1. monoclinic Y<sub>2</sub>VO<sub>5</sub> [C2/c]: r²SCAN+U gap slope with pressure -0.4 meV/GPa, theoretical gap slope with log volume 0.04 eV, theoretical least direct gap slope with log volume -0.46 eV, log moment slope with log volume 0.07, hydrostatic bulk modulus 93.2 GPa